DFT results

| Crystal | Space group | Case | Theory | Remark | Substitution energy E_sub [eV] |
|---|---|---|---|---|---|
| Ba2SnTiO6 | Fm-3m | Sc substituting for Sn, 1 in 4 | PET-OMat-S (machine-learned potential) | - | -3.64 |
| NaAuF4 | I4/mcm | Sn substituting for Au, 1 in 4 | LDA | doubtful: it includes the strain energy of another functional's geometry | -5.95 |
| monoclinic Nb3 Sb4 Ta1 | Cm, No. 8 | Nb-site Ti (site 2 of 4), 1/12 substitution | PET-MAD-S 1.6+D3(BJ) (machine-learned potential) | - | -0.68 |
| Ag | - | Mn on a lattice site, 1/27 substitution | r2SCAN | doubtful: it includes the strain energy of another functional's geometry | 0.09 |